formula, theory, remark, binding energy of the free neutral atom to the sheet (positive if bound) [eV]
Mn interstitial inside the layer of free-standing monolayer 2H-WSe₂, HSE06, the same atoms are lower as another defect; not checked against measurements, -1.62
Cr_ad on free-standing ML 2H-WS₂, r²SCAN+rVV10, not checked against measurements, 1.05